compound	symmetry	method	result
Rb2Li2CoO4	P-1	r²SCAN+U	distance to the next valence band of its spin 0.07 eV
CsTiF<sub>4</sub>	#129	r²SCAN+U	distance to the next valence band of its spin 0.00 eV
LuCr<sub>4</sub>Am<sub>3</sub>O<sub>12</sub>	#6	r²SCAN+U	distance to the next valence band of its spin 0.03 eV
K<sub>2</sub>TcBr<sub>4</sub>Cl<sub>2</sub>	#12	r²SCAN+rVV10	distance to the next valence band of its spin 0.07 eV
KCr<sub>3</sub>Se<sub>3</sub>	#176	r2SCAN	distance to the next valence band of its spin 0.02 eV
Li<sub>2</sub>AgIrF<sub>8</sub>	#65	r2SCAN	distance to the next valence band of its spin 0.25 eV
AgPdF<sub>4</sub>	#12	r2SCAN	distance to the next valence band of its spin 0.00 eV
Eu<sub>5</sub>(BO<sub>3</sub>)<sub>3</sub>F	#62	r2SCAN	distance to the next valence band of its spin 0.00 eV
Sr<sub>2</sub>Ni(SeO<sub>3</sub>)<sub>3</sub>	#2	r²SCAN+U	distance to the next valence band of its spin 0.11 eV
Na2GdYO4	I-4m2	r2SCAN	distance to the next valence band of its spin 0.00 eV
AgHgPuO5	C2/c	r2SCAN	distance to the next valence band of its spin 0.00 eV
BaLa<sub>2</sub>CuO<sub>5</sub>	#140	r2SCAN	distance to the next valence band of its spin 0.25 eV
SrCa<sub>7</sub>Mn<sub>6</sub>Ti<sub>2</sub>O<sub>24</sub>	#38	r²SCAN+U	distance to the next valence band of its spin 0.05 eV
ZnCo<sub>3</sub>F<sub>8</sub>	#21	r²SCAN+U	distance to the next valence band of its spin 0.03 eV; distance to the valence top of the other spin 0.13 eV
In<sub>3</sub>WO<sub>7</sub>	#1	r²SCAN+U	distance to the next valence band of its spin 0.01 eV
TlPdUSe<sub>3</sub>	#63	r²SCAN+rVV10	distance to the next valence band of its spin 0.00 eV
Ba2BiFeO6	Fm-3m	r²SCAN+U	distance to the next valence band of its spin 0.52 eV
ZnPdF<sub>5</sub>	#15	r2SCAN	distance to the next valence band of its spin 0.74 eV
Rb<sub>2</sub>PuHCl<sub>6</sub>	#2	r²SCAN+rVV10	distance to the next valence band of its spin 0.18 eV; distance to the valence top of the other spin 2.27 eV
Ba<sub>2</sub>Fe<sub>3</sub>F<sub>10</sub>	#14	r²SCAN+U	distance to the next valence band of its spin 0.00 eV
K<sub>3</sub>InPa<sub>2</sub>Te<sub>6</sub>	#12	r²SCAN+rVV10	distance to the next valence band of its spin 0.07 eV
RbNiScF<sub>6</sub>	#74	r²SCAN+U	distance to the next valence band of its spin 0.08 eV
Ca<sub>3</sub>EuZr<sub>4</sub>O<sub>12</sub>	#6	r2SCAN	distance to the next valence band of its spin 0.00 eV
K<sub>4</sub>YNp<sub>3</sub>O<sub>12</sub>	#229	r2SCAN	distance to the next valence band of its spin 0.47 eV
Ba<sub>2</sub>InTiSe<sub>5</sub>	#36	r²SCAN+rVV10	distance to the next valence band of its spin 0.98 eV
Ba<sub>2</sub>Mn<sub>2</sub>OSe<sub>2</sub>F<sub>2</sub>	#139	r2SCAN	distance to the next valence band of its spin 0.00 eV
FeH2Br5	P21/m	r²SCAN+U+rVV10	distance to the next valence band of its spin 0.00 eV
Mg2NiWO6	P21/c	r²SCAN+U	distance to the next valence band of its spin 0.00 eV
KBeCrS<sub>3</sub>	#63	r2SCAN	distance to the next valence band of its spin 0.01 eV
CuCrHfSe<sub>4</sub>	#74	r2SCAN	distance to the next valence band of its spin 0.00 eV
Rb<sub>3</sub>Tl<sub>3</sub>PuBr<sub>8</sub>	#166	r²SCAN+rVV10	distance to the next valence band of its spin 0.00 eV
Li<sub>4</sub>CoPdO<sub>6</sub>	#5	r²SCAN+U	distance to the next valence band of its spin 0.10 eV